r²SCAN run on Sr3Pt2Sn2 (Pbcm) finished: ⟨ε2^inter⟩ (λ = 800–2500 nm) = 23.3, mean absorption cross section per unit volume of a small sphere in water at wavelengths from 700 to 1350 nm = 5.5 μm² per μm³, mean absorption cross section per unit volume of a small sphere in water at wavelengths from 400 to 700 nm = 23.3 μm² per μm³